Simulation summary

* Ta₄N₃ (I4/mmm), ruthenium atom occupying a tantalum lattice site, ordered alloy, ground-state site among the inequivalent ones: PBEsol on r2SCAN geometries (remark: not checked against measurements) solution energy of Ru relative to bulk Ru and bulk Ta 2.37 eV